Relaxed structures from a DFT study of interstitial H near the interface of GeO2 on Ge(001)

They can include metastable forms and reference structures, such as a clean host or a free molecule. Learned potentials proposed many of the starting structures, and made any amorphous part.

A periodic cell (Ge124H7O63, charge -1), relaxed in r2SCAN:
194
Lattice="11.3532 0 0 0 11.3532 0 0.4811 -0.3806 28.5721" pbc="T T T"
H 4.294 9.304 0.03
O 4.898 4.866 0.082
O 0.58 1.392 0.214
O 5.818 0.535 0.559
O 3.01 2.868 0.799
O 8.483 8.159 0.859
H 11.099 5.469 1.086
Ge 7.195 1.351 1.314
Ge 2.007 7.449 1.284
Ge 9.64 9.448 1.307
Ge 1.775 1.734 1.435
Ge 4.18 4.019 1.472
Ge 3.804 9.207 1.455
Ge 10.158 4.375 1.588
Ge 7.334 7.075 1.715
Ge 0.134 8.409 2.619
Ge 2.936 11.223 2.606
Ge 8.565 11.196 2.679
Ge 5.85 2.791 2.783
Ge 2.901 5.648 2.756
Ge 0.149 2.827 2.891
Ge 5.653 8.395 2.87
Ge 8.671 5.588 3.056
Ge 4.394 1.274 4.102
Ge 10.018 1.288 4.121
Ge 1.46 9.907 4.111
Ge 7.128 9.883 4.184
Ge 7.177 4.157 4.316
Ge 1.514 4.278 4.272
Ge 4.337 6.933 4.288
Ge 10.151 7.073 4.258
Ge 2.98 2.753 5.54
Ge 5.769 -0.063 5.636
Ge 8.633 2.696 5.617
Ge 2.892 8.452 5.571
Ge 8.623 8.484 5.576
Ge 11.421 11.269 5.593
Ge 0.137 5.65 5.722
Ge 5.759 5.564 5.714
Ge 1.528 1.35 6.968
Ge 10.044 4.159 7.03
Ge 7.227 7.04 7.013
Ge 4.344 9.843 7.009
Ge 7.212 1.322 7.064
Ge 4.352 4.122 7.08
Ge 1.553 7.055 7.1
Ge 10.022 9.867 7.052
Ge 2.934 -0.071 8.402
Ge 11.487 2.753 8.434
Ge 8.624 5.601 8.421
Ge 5.793 8.438 8.435
Ge 8.624 -0.08 8.494
Ge 5.803 2.736 8.48
Ge 2.962 5.591 8.487
Ge 11.45 8.449 8.476
Ge 4.352 1.316 9.855
Ge 10.081 1.342 9.881
Ge 1.532 4.159 9.893
Ge 7.224 4.197 9.854
Ge 4.41 7.009 9.886
Ge 10.033 6.997 9.871
Ge 7.196 9.844 9.897
Ge 1.551 9.865 9.851
Ge 5.739 -0.098 11.288
Ge 11.511 -0.094 11.284
Ge 2.977 2.741 11.304
Ge 8.67 2.812 11.257
Ge 5.812 5.574 11.306
Ge 11.458 5.586 11.289
Ge 8.623 8.41 11.303
Ge 2.983 8.457 11.271
Ge 7.17 1.411 12.579
Ge 1.559 7.021 12.649
Ge 1.595 1.282 12.726
Ge 4.386 4.17 12.742
Ge 7.206 6.989 12.738
Ge 10.098 9.827 12.68
Ge 10.074 4.181 12.755
Ge 4.354 9.851 12.779
Ge 8.6 -0.02 13.884
Ge 5.817 2.738 14.147
Ge 11.55 2.711 14.094
Ge 2.94 5.618 14.103
Ge 11.558 8.407 14.13
Ge 8.653 5.622 14.174
Ge 5.759 8.388 14.16
Ge 2.965 -0.097 14.28
Ge 7.301 9.878 15.32
Ge 10.051 1.253 15.36
Ge 1.612 4.129 15.52
Ge 7.231 4.177 15.566
Ge 4.26 7.033 15.632
Ge 10.163 6.985 15.574
Ge 4.501 1.273 15.664
Ge 1.543 9.788 15.732
Ge 9.155 8.967 16.584
Ge 10.88 10.781 16.728
Ge 8.926 2.882 16.758
Ge 6.015 -0.216 16.91
Ge 3.327 3.04 16.945
Ge 11.333 5.284 16.904
Ge 5.631 5.473 16.9
O 10.052 4.126 17.276
Ge 2.95 8.417 17.291
O 4.484 4.264 17.536
H 6.898 0.643 17.813
O 6.387 6.448 18.187
O 8.407 8.862 18.201
O 10.813 0.172 18.349
O 8.492 2.142 18.31
H 0.535 5.63 18.266
O 2.545 2.461 18.426
Ge 4.716 9.718 18.411
O 2.091 7.44 18.573
O 10.695 7.529 19.344
O 3.988 11.084 19.271
O 6.842 3.918 19.571
Ge 9.215 8.43 19.689
O 5.514 8.726 19.661
O 1.13 9.76 19.687
Ge 8.34 3.012 19.811
Ge 6.38 7.207 19.773
Ge 0.98 8.022 19.814
Ge 11.104 10.824 19.918
Ge 2.687 2.94 20.104
O 9.75 3.983 20.122
O 3.959 4.112 20.301
O 1.232 3.787 20.529
O 7.989 7.47 20.456
O 9.74 9.88 20.529
Ge 5.609 4.368 20.753
Ge 4.067 0.22 20.939
O 11.547 0.785 20.932
O 5.695 6.101 20.955
O 2.954 1.547 21.114
O 8.16 1.887 21.129
O 5.71 0.716 21.266
Ge 11.031 3.908 21.311
O 1.309 7.598 21.472
O 3.636 10.189 21.895
O 10.934 5.465 22.05
Ge 6.709 1.868 22.114
O 6.018 3.482 22.206
Ge 11.34 1.14 22.642
O 10.718 2.771 22.582
O 5.826 8.323 22.574
Ge 0.522 6.716 22.785
O 10.18 0.01 23.234
Ge 4.572 9.432 23.157
O 1.423 1.039 23.598
O 10.578 7.559 23.647
O 7.188 1.443 23.715
O 7.841 6.397 23.747
O 3.527 2.805 23.836
O 1.828 6.172 23.82
Ge 6.248 7.138 23.822
O 4.83 6.072 24.03
O 3.358 8.509 24.011
O 5.288 10.771 24.021
H 4.12 3.362 24.352
Ge 3.299 6.843 24.529
Ge 6.8 0.007 24.636
Ge 9.369 6.73 24.645
Ge 2.161 2.171 24.745
O 8.173 10.273 24.653
Ge 9.754 -0.302 24.91
O 1.01 3.495 24.903
O 10.142 5.244 25.131
O 6.18 8.245 25.192
O 10.898 9.873 25.487
H 9.672 0.939 25.773
Ge 11.301 4.271 26.021
Ge 2.99 10.826 26.031
O 8.885 7.671 26.054
O 2.563 1.321 26.185
O 6.612 0.587 26.269
O 3.134 6.675 26.266
Ge 7.23 8.005 26.568
O 10.367 3.019 26.822
O 0.514 7.712 26.901
Ge 11.594 9.438 27.022
O 0.92 5.075 27.248
O 6.506 6.556 27.225
Ge 1.784 6.61 27.422
O 1.713 10.274 27.378
O 4.299 10.732 27.394
Ge 6 10.875 27.522
O 7.032 9.41 27.57
O 8.073 4.275 27.753
H 1.337 0.297 28.154
Ge 9.378 3.199 28.263
O 10.454 9.79 28.312
Ge 6.9 5.377 28.462
O 8.658 1.616 28.562

A periodic cell (Ge124H7O63, charge +1), relaxed in HSE06:
194
Lattice="11.3532 0 0 0 11.3532 0 0.4811 -0.3806 28.5721" pbc="T T T"
O 1.28 0.852 0.008
H 4.31 9.333 0.046
O 5.006 4.858 0.129
H 11.277 11.108 0.175
O 5.82 0.546 0.538
O 3.129 2.788 0.79
O 8.662 8.308 0.805
H 11.194 5.417 1
Ge 7.205 1.37 1.29
Ge 2.048 7.432 1.273
Ge 1.97 1.628 1.483
Ge 4.255 4.001 1.48
Ge 10.206 4.371 1.514
Ge 3.87 9.182 1.487
Ge 9.798 9.477 1.497
Ge 7.493 7.145 1.609
Ge 2.946 5.619 2.731
Ge 0.258 8.363 2.724
Ge 3.074 11.174 2.741
Ge 8.585 11.244 2.696
Ge 0.179 2.761 2.764
Ge 5.905 2.784 2.807
Ge 5.759 8.359 2.829
Ge 8.757 5.613 2.996
Ge 10.089 1.281 4.115
Ge 4.51 1.26 4.172
Ge 1.564 4.199 4.198
Ge 4.415 6.902 4.247
Ge 7.191 9.847 4.183
Ge 1.553 9.884 4.188
Ge 7.266 4.177 4.282
Ge 10.218 7.031 4.29
Ge 3.036 2.729 5.536
Ge 8.71 2.71 5.597
Ge 2.994 8.413 5.582
Ge 8.689 8.46 5.581
Ge 0.123 11.258 5.608
Ge 5.826 5.545 5.694
Ge 0.215 5.575 5.698
Ge 5.87 11.258 5.669
Ge 1.584 1.341 6.972
Ge 10.108 4.141 7.039
Ge 7.278 7.024 7.007
Ge 4.417 9.82 7.023
Ge 7.301 1.32 7.059
Ge 4.41 4.109 7.062
Ge 1.625 7.007 7.074
Ge 10.076 9.85 7.054
Ge 2.99 -0.088 8.395
Ge 0.191 2.735 8.441
Ge 8.679 5.59 8.411
Ge 0.16 8.414 8.447
Ge 5.856 8.42 8.442
Ge 8.69 -0.09 8.497
Ge 5.858 2.719 8.461
Ge 3.025 5.567 8.482
Ge 4.404 1.305 9.844
Ge 7.272 4.185 9.837
Ge 1.599 9.842 9.829
Ge 10.138 1.327 9.885
Ge 1.588 4.146 9.889
Ge 4.461 6.994 9.878
Ge 10.085 6.987 9.858
Ge 7.25 9.838 9.893
Ge 8.713 2.8 11.241
Ge 0.207 -0.12 11.272
Ge 5.786 -0.107 11.278
Ge 3.026 2.725 11.297
Ge 5.859 5.558 11.291
Ge 11.504 5.574 11.274
Ge 3.031 8.447 11.251
Ge 8.675 8.405 11.293
Ge 7.21 1.407 12.565
Ge 1.597 7.019 12.625
Ge 1.635 1.263 12.71
Ge 4.429 4.163 12.729
Ge 10.113 4.171 12.736
Ge 7.247 6.982 12.715
Ge 10.138 9.821 12.678
Ge 4.392 9.844 12.761
Ge 8.635 -0.019 13.877
Ge 5.857 2.733 14.131
Ge 11.578 2.694 14.07
Ge 2.972 5.617 14.073
Ge 8.69 5.616 14.147
Ge 0.24 8.395 14.111
Ge 5.794 8.379 14.134
Ge 2.999 -0.109 14.263
Ge 7.32 9.878 15.299
Ge 10.07 1.264 15.362
Ge 1.63 4.132 15.475
Ge 7.266 4.181 15.545
Ge 10.19 6.98 15.548
Ge 4.524 1.277 15.636
Ge 4.284 7.035 15.602
Ge 1.562 9.782 15.708
Ge 9.182 8.968 16.548
Ge 10.907 10.786 16.712
Ge 8.946 2.897 16.767
Ge 6.027 -0.212 16.887
Ge 3.339 3.049 16.894
Ge 11.352 5.272 16.874
Ge 5.649 5.471 16.863
O 10.091 4.114 17.292
Ge 2.956 8.404 17.259
O 4.51 4.254 17.479
H 6.915 0.636 17.796
H 0.598 5.627 18.214
O 6.388 6.434 18.164
O 8.431 8.844 18.158
O 10.863 0.152 18.348
O 8.459 2.174 18.313
O 2.534 2.496 18.372
Ge 4.697 9.74 18.372
O 2.103 7.402 18.527
O 3.966 11.095 19.249
O 10.677 7.481 19.309
O 6.758 3.927 19.551
Ge 9.216 8.409 19.645
O 5.516 8.749 19.597
O 1.139 9.679 19.637
Ge 6.373 7.238 19.715
Ge 0.968 7.951 19.75
Ge 8.25 3.029 19.807
Ge 11.143 10.76 19.887
Ge 2.632 3 20.033
O 9.653 3.98 20.186
O 3.855 4.219 20.242
O 7.968 7.494 20.422
O 1.136 3.76 20.474
O 9.768 9.842 20.488
Ge 5.512 4.441 20.681
Ge 3.985 0.253 20.898
O 5.667 6.16 20.914
O 11.656 0.635 20.978
O 2.947 1.633 21.063
O 8.021 1.929 21.139
Ge 10.972 3.851 21.31
O 5.609 0.681 21.367
O 1.227 7.514 21.422
O 3.488 10.274 21.898
Ge 6.558 1.945 22.087
O 5.855 3.542 22.138
O 10.896 5.345 22.168
O 10.719 2.647 22.543
Ge 11.37 1.04 22.641
O 5.654 8.436 22.555
Ge 0.418 6.705 22.748
Ge 4.408 9.528 23.164
O 10.281 -0.144 23.273
O 7.684 6.429 23.647
O 10.452 7.54 23.6
O 1.399 1.03 23.708
O 6.951 1.585 23.731
O 3.499 2.88 23.744
Ge 6.098 7.184 23.714
O 4.656 6.159 23.935
O 1.698 6.289 23.865
H 3.966 3.64 24.102
O 3.225 8.648 24.097
O 5.024 10.826 24.16
Ge 9.211 6.709 24.548
Ge 3.18 6.959 24.516
O 7.932 10.432 24.513
Ge 6.551 0.144 24.606
Ge 2.131 2.31 24.636
Ge 9.511 -0.21 24.832
O 0.981 3.593 24.861
O 9.985 5.239 25.103
O 6.028 8.224 25.131
H 9.483 1.115 25.564
O 10.267 9.895 25.808
Ge 11.212 4.334 25.95
O 8.711 7.614 25.971
O 2.703 1.659 26.164
O 6.441 0.666 26.271
O 3.063 6.737 26.253
O 1.681 10.326 26.331
Ge 7.078 7.995 26.479
O 10.396 3.022 26.786
Ge 11.595 9.486 26.773
O 0.478 7.8 26.917
Ge 2.668 0.202 27.077
O 0.802 5.17 27.174
O 6.401 6.588 27.246
Ge 1.74 6.641 27.408
O 4.195 10.81 27.431
O 6.876 9.43 27.456
Ge 5.946 10.926 27.519
O 8.098 4.302 27.675
Ge 9.375 3.219 28.206
Ge 6.955 5.413 28.412
O 8.682 1.626 28.542
O 11.146 9.98 28.513

A periodic cell (Ge124H7O63, net moment 1 μB), relaxed in HSE06:
194
Lattice="11.3532 0 0 0 11.3532 0 0.4811 -0.3806 28.5721" pbc="T T T"
O 8.193 2.033 0.033
O 4.968 4.78 0.101
H 4.292 9.327 0.082
O 5.87 0.544 0.577
O 3.145 2.788 0.849
O 8.497 8.136 0.893
H 11.175 5.426 1.086
Ge 2.003 7.425 1.343
Ge 9.723 9.388 1.261
Ge 7.255 1.339 1.366
Ge 1.967 1.604 1.444
Ge 4.266 3.995 1.521
Ge 3.84 9.149 1.518
Ge 10.187 4.361 1.564
Ge 7.37 7.018 1.724
Ge 0.165 8.384 2.71
Ge 3.033 11.146 2.745
Ge 8.62 11.128 2.68
Ge 0.161 2.708 2.759
Ge 5.907 2.756 2.843
Ge 2.931 5.604 2.761
Ge 5.697 8.322 2.898
Ge 8.722 5.55 3.075
Ge 10.057 1.225 4.112
Ge 4.477 1.234 4.177
Ge 1.541 4.157 4.199
Ge 1.507 9.848 4.19
Ge 7.17 9.83 4.19
Ge 4.364 6.876 4.31
Ge 10.2 7.014 4.301
Ge 7.241 4.122 4.353
Ge 3.013 2.702 5.55
Ge 8.701 2.652 5.627
Ge 2.945 8.395 5.614
Ge 8.664 8.436 5.588
Ge 0.103 11.235 5.618
Ge 0.188 5.537 5.7
Ge 5.802 5.522 5.733
Ge 5.834 11.224 5.677
Ge 1.563 1.312 6.987
Ge 7.263 7.005 7.027
Ge 4.39 9.794 7.043
Ge 7.274 1.275 7.075
Ge 4.385 4.079 7.084
Ge 10.091 4.104 7.055
Ge 1.588 6.972 7.09
Ge 10.055 9.823 7.063
Ge 2.969 -0.111 8.412
Ge 8.664 5.563 8.423
Ge 0.178 2.708 8.459
Ge 5.843 2.689 8.475
Ge 3.001 5.543 8.497
Ge 5.839 8.397 8.459
Ge 11.486 8.387 8.461
Ge 8.67 11.23 8.513
Ge 7.258 4.159 9.847
Ge 1.58 9.815 9.84
Ge 4.387 1.28 9.858
Ge 10.122 1.3 9.895
Ge 1.572 4.122 9.907
Ge 4.444 6.969 9.89
Ge 10.065 6.962 9.875
Ge 7.234 9.81 9.911
Ge 8.705 2.779 11.249
Ge 0.193 -0.143 11.284
Ge 5.772 -0.129 11.29
Ge 3.016 2.705 11.311
Ge 5.846 5.536 11.3
Ge 11.492 5.556 11.289
Ge 3.017 8.424 11.263
Ge 8.661 8.38 11.309
Ge 7.202 1.386 12.568
Ge 1.589 6.998 12.642
Ge 1.625 1.243 12.719
Ge 4.42 4.144 12.74
Ge 10.103 4.152 12.746
Ge 7.232 6.96 12.727
Ge 10.129 9.796 12.69
Ge 4.38 9.822 12.771
Ge 8.626 -0.041 13.879
Ge 5.857 2.715 14.134
Ge 11.575 2.68 14.08
Ge 2.97 5.599 14.089
Ge 5.784 8.361 14.146
Ge 11.589 8.381 14.128
Ge 8.682 5.599 14.155
Ge 2.993 -0.126 14.27
Ge 7.318 9.858 15.306
Ge 10.064 1.243 15.355
Ge 1.631 4.113 15.492
Ge 4.529 1.257 15.634
Ge 7.262 4.164 15.551
Ge 4.28 7.021 15.62
Ge 10.182 6.963 15.557
Ge 1.561 9.772 15.724
Ge 9.18 8.954 16.56
Ge 10.899 10.777 16.716
Ge 8.947 2.877 16.76
Ge 6.032 -0.225 16.893
Ge 3.356 3.028 16.892
Ge 11.352 5.263 16.88
Ge 5.655 5.46 16.875
O 10.098 4.09 17.28
Ge 2.964 8.405 17.275
O 4.51 4.246 17.486
H 6.923 0.629 17.793
H 0.582 5.641 18.222
O 6.41 6.415 18.175
O 8.432 8.848 18.173
O 10.828 0.173 18.337
O 8.457 2.154 18.305
O 2.599 2.436 18.375
Ge 4.717 9.724 18.386
O 2.108 7.439 18.568
O 10.699 7.527 19.324
O 3.987 11.067 19.274
O 6.774 3.907 19.559
O 5.528 8.723 19.609
O 1.132 9.753 19.634
Ge 6.394 7.217 19.729
Ge 9.224 8.43 19.662
Ge 8.273 3.018 19.796
Ge 0.978 8.024 19.778
Ge 11.122 10.817 19.893
Ge 2.666 2.972 20.028
O 9.671 3.99 20.123
O 3.893 4.181 20.265
O 1.164 3.766 20.37
O 7.987 7.492 20.433
O 9.763 9.875 20.496
Ge 5.546 4.414 20.709
Ge 4.016 0.245 20.917
O 5.69 6.137 20.925
O 11.613 0.73 20.952
O 2.944 1.601 21.062
O 8.077 1.929 21.141
Ge 11.015 3.923 21.222
O 5.646 0.7 21.341
O 1.241 7.654 21.463
O 3.527 10.285 21.938
O 10.948 5.463 21.973
Ge 6.62 1.921 22.101
O 5.911 3.52 22.165
O 10.797 2.806 22.529
Ge 11.315 1.154 22.616
O 5.663 8.414 22.605
Ge 0.411 6.768 22.731
O 10.078 0.085 23.142
Ge 4.433 9.525 23.208
O 10.385 7.526 23.535
O 3.359 2.996 23.569
O 1.293 1.087 23.749
O 7.024 1.527 23.731
O 7.653 6.403 23.693
Ge 6.078 7.17 23.784
O 1.663 6.33 23.868
H 3.916 3.679 23.954
O 4.625 6.156 23.981
O 3.234 8.653 24.12
O 5.093 10.819 24.179
O 7.995 10.335 24.523
Ge 6.646 0.087 24.625
Ge 2.124 2.364 24.61
Ge 9.197 6.713 24.553
Ge 3.147 6.969 24.551
Ge 9.606 11.022 24.77
O 1.036 3.662 24.99
O 9.989 5.234 25.046
O 6.03 8.204 25.202
O 10.66 9.716 25.254
H 9.608 0.846 25.725
O 2.915 1.709 26.032
Ge 11.188 4.389 25.999
O 8.737 7.633 25.981
O 1.9 10.401 26.162
O 6.579 0.634 26.281
O 3.002 6.75 26.279
Ge 7.107 7.972 26.54
Ge 11.727 9.696 26.607
O 10.394 3.06 26.823
Ge 2.819 0.267 26.985
O 0.648 5.353 27.213
O 0.58 8.072 27.165
O 6.423 6.571 27.301
O 4.307 10.848 27.427
Ge 1.705 6.745 27.477
O 6.942 9.414 27.506
Ge 6.049 10.932 27.551
O 8.096 4.311 27.695
O 10.958 10.642 27.88
H 11.629 -0.093 28.233
Ge 9.367 3.232 28.246
O 1.874 0.595 28.445
Ge 6.913 5.358 28.465

A periodic cell (Ge124H7O63, charge -1), relaxed in HSE06:
194
Lattice="11.3532 0 0 0 11.3532 0 0.4811 -0.3806 28.5721" pbc="T T T"
O 4.846 4.817 0.048
O 8.188 2.014 0.083
H 4.266 9.383 0.077
O 5.828 0.573 0.591
O 8.256 8.046 0.771
Ge 9.492 9.378 0.76
O 3.117 2.861 0.871
H 11.062 5.489 1.073
Ge 1.9 7.531 1.305
Ge 7.227 1.329 1.421
Ge 1.914 1.683 1.38
Ge 4.214 4.083 1.528
Ge 3.778 9.199 1.503
Ge 10.1 4.423 1.6
Ge 7.223 6.986 1.741
Ge 11.279 8.529 2.509
Ge 8.644 11.061 2.601
Ge 0.091 2.744 2.739
Ge 2.845 5.692 2.731
Ge 2.937 11.192 2.706
Ge 5.857 2.808 2.826
Ge 5.615 8.364 2.909
Ge 8.642 5.606 3.114
Ge 9.967 1.238 4.074
Ge 4.401 1.28 4.139
Ge 1.378 9.843 4.094
Ge 1.484 4.201 4.169
Ge 10.172 7.105 4.242
Ge 7.136 9.88 4.156
Ge 4.277 6.925 4.312
Ge 7.174 4.152 4.367
Ge 2.947 2.74 5.53
Ge 8.645 2.677 5.616
Ge 2.844 8.446 5.579
Ge 8.605 8.467 5.565
Ge 5.767 11.254 5.636
Ge 11.394 11.261 5.573
Ge 0.112 5.588 5.658
Ge 5.727 5.563 5.726
Ge 1.498 1.334 6.959
Ge 10.033 4.144 7.031
Ge 7.206 7.04 7.012
Ge 4.316 9.829 7.009
Ge 9.995 9.858 7.041
Ge 7.207 1.3 7.054
Ge 4.319 4.11 7.075
Ge 1.518 7.003 7.068
Ge 2.91 -0.079 8.398
Ge 11.472 2.739 8.435
Ge 8.605 5.594 8.413
Ge 5.772 8.431 8.435
Ge 11.423 8.418 8.447
Ge 8.608 -0.095 8.497
Ge 5.784 2.717 8.463
Ge 2.935 5.576 8.484
Ge 7.204 4.183 9.841
Ge 1.525 9.84 9.832
Ge 4.334 1.305 9.851
Ge 10.064 1.33 9.88
Ge 1.514 4.145 9.895
Ge 4.388 6.996 9.878
Ge 10.01 6.989 9.868
Ge 7.176 9.833 9.898
Ge 8.652 2.803 11.25
Ge 5.723 -0.106 11.287
Ge 11.489 -0.117 11.276
Ge 2.961 2.728 11.303
Ge 5.792 5.561 11.297
Ge 11.439 5.578 11.285
Ge 2.964 8.447 11.261
Ge 8.605 8.405 11.305
Ge 7.158 1.401 12.578
Ge 1.541 7.015 12.645
Ge 1.575 1.262 12.716
Ge 4.369 4.159 12.738
Ge 7.188 6.978 12.729
Ge 10.077 9.82 12.69
Ge 10.056 4.172 12.75
Ge 4.336 9.839 12.771
Ge 8.586 -0.02 13.902
Ge 5.803 2.728 14.14
Ge 11.531 2.697 14.087
Ge 2.923 5.611 14.098
Ge 11.539 8.402 14.128
Ge 8.638 5.619 14.166
Ge 5.749 8.383 14.152
Ge 2.944 -0.113 14.27
Ge 7.279 9.877 15.332
Ge 10.035 1.259 15.384
Ge 1.586 4.123 15.511
Ge 4.476 1.264 15.645
Ge 7.216 4.173 15.554
Ge 4.251 7.029 15.619
Ge 10.14 6.989 15.572
Ge 1.52 9.782 15.728
Ge 9.15 8.983 16.588
Ge 8.903 2.896 16.772
Ge 10.881 10.797 16.76
Ge 5.975 -0.218 16.917
Ge 3.31 3.031 16.921
Ge 11.304 5.279 16.895
Ge 5.619 5.466 16.886
O 10.017 4.141 17.298
Ge 2.926 8.394 17.265
O 4.486 4.237 17.492
H 6.855 0.642 17.825
H 0.535 5.613 18.247
O 6.386 6.391 18.203
O 8.421 8.879 18.212
O 8.463 2.172 18.333
O 10.862 0.158 18.403
O 2.573 2.446 18.425
Ge 4.673 9.7 18.406
O 2.077 7.373 18.52
O 10.668 7.486 19.336
O 3.942 11.013 19.339
O 6.831 3.926 19.639
O 5.493 8.691 19.619
O 1.146 9.66 19.623
Ge 9.22 8.428 19.688
Ge 8.33 3.028 19.834
Ge 6.382 7.2 19.755
Ge 0.968 7.935 19.762
Ge 11.181 10.762 19.938
Ge 2.715 2.963 20.08
O 9.744 3.962 20.205
O 3.92 4.209 20.245
O 7.978 7.491 20.447
O 1.212 3.695 20.533
O 9.796 9.85 20.541
Ge 5.56 4.399 20.754
Ge 4.08 0.188 20.976
O 0.42 0.599 21.028
O 5.721 6.119 20.976
O 3.14 1.642 21.129
O 8.12 1.911 21.154
O 5.743 0.583 21.344
Ge 11.044 3.834 21.362
O 1.272 7.511 21.42
O 3.589 10.265 22.044
Ge 6.663 1.849 22.098
O 5.829 3.398 22.173
O 10.994 5.341 22.19
O 10.75 2.603 22.552
O 5.813 8.457 22.6
Ge 11.568 1.07 22.7
Ge 0.54 6.689 22.791
Ge 4.553 9.492 23.277
O 10.638 -0.165 23.464
O 1.714 1.26 23.556
H 4.236 3.416 23.606
O 7.083 1.523 23.736
O 7.86 6.476 23.66
O 10.6 7.542 23.652
O 3.32 3.671 23.755
O 1.876 6.239 23.802
Ge 6.275 7.216 23.771
O 4.881 6.145 23.922
O 3.42 8.55 24.207
O 5.247 10.803 24.204
Ge 3.36 6.821 24.539
Ge 2.291 2.555 24.585
Ge 9.346 6.745 24.619
O 8.225 10.432 24.571
Ge 6.796 0.078 24.667
Ge 9.789 -0.197 24.999
O 0.887 3.473 24.989
O 10.04 5.23 25.122
O 6.234 8.257 25.181
H 9.653 1.175 25.625
O 3.191 1.848 25.914
O 1.917 10.693 25.922
O 8.854 7.643 26.046
Ge 11.216 4.352 26.068
O 10.549 10.022 26.086
O 3.265 6.422 26.237
O 6.685 0.635 26.313
O 0.991 7.891 26.392
Ge 7.213 7.98 26.591
Ge 0.773 9.585 26.655
Ge 2.918 0.419 26.861
O 10.366 3.079 26.913
O 0.787 5.284 27.216
O 6.462 6.575 27.266
Ge 1.893 6.673 27.339
O 4.336 10.883 27.335
O 6.972 9.429 27.535
Ge 6.074 10.945 27.564
O 7.993 4.254 27.718
O 1.931 0.796 28.289
Ge 9.298 3.24 28.306
O 1.077 9.723 28.385
Ge 6.826 5.341 28.461
H 1.294 10.665 28.547
